Q: What does r2SCAN ΔSCF on r2SCAN+rVV10 geometries give for an F atom (bonded to Zr; one of 4 alike) of intact adsorbed ZrF4 on α-cristobalite SiO2(101) surface with 4.9 single silanol groups per nm² (adsorbed at a surface density of 0.61 × 10¹⁴ per cm²) (remark: not checked against measurements)?
A: The ΔBE(F 1s) vs. F bonded to Zr in ZrF4(g) is -1.49 eV, the F 1s BE shift, initial-state part (reference: F bonded to Zr in gas-phase ZrF4) is -0.73 eV and the final-state component ΔE_final of the F 1s shift from F bonded to Zr in ZrF4 gas is -0.76 eV.

Task: estimate the r2SCAN ΔSCF on r2SCAN+rVV10 geometries result for an F atom (in C4F6, which has no bond to the surface; bonded to C; F-C 1.35 Å; one of 4 alike) of reacted octafluorocyclobutane (split into C4F6 (with no bond to the surface) and 2 × F (on Si)) on bare Si(100), with buckled dimers (p(2×2)) (coverage 0.85 per nm²) (remark: not checked against measurements; other products may be lower).
Answer: ΔBE(F 1s) vs. F bonded to C in C4F8(g) -1.60 eV, F 1s BE shift, initial-state part (reference: F bonded to C in gas-phase C4F8) -0.47 eV and final-state component ΔE_final of the F 1s shift from F bonded to C in C4F8 gas -1.13 eV

Q: What does PBEsol ΔSCF on r2SCAN+rVV10 geometries give for an F atom (bonded to Ta, and to Ru of the surface; one of 3 alike) of intact adsorbed TaF5 on pristine ruthenium (0001) substrate (adsorbed at a surface density of 0.99 × 10¹⁴ per cm²) (remark: not checked against measurements)?
A: The F 1s binding energy plus the adsorbate-free surface's work function, minus the 1s binding energy of F bonded to Ta in gaseous TaF5 at 1.88 Å from its heavy neighbor is -2.93 eV.

Task: estimate the HSE06 ΔSCF on r2SCAN+rVV10 geometries result for an F atom (bonded to Si, and to Al of the surface; F-Si 1.89 Å, F-surface Al 1.76 Å) of intact adsorbed SiF4 on bare α-Al2O3(0001) (coverage 0.73 per nm²) (remark: not checked against measurements; partly dissociated, with a bond stretched by over 18%; a bond of the surface opens).
Answer: ΔBE(F 1s) vs. F bonded to Si in SiF4(g) -2.50 eV

Q: What does HSE06 ΔSCF on r2SCAN+rVV10 geometries give for an F atom (bonded to Hf; one of 2 alike) of intact adsorbed HfF4 on hydroxylated monoclinic HfO2(-111) surface (2.3 terminal OH/nm², 2.3 bridging OH/nm²) (adsorbed at a surface density of 0.76 × 10¹⁴ per cm²) (remark: not checked against measurements)?
A: The ΔBE(F 1s) vs. F bonded to Hf in HfF4(g) is -3.31 eV.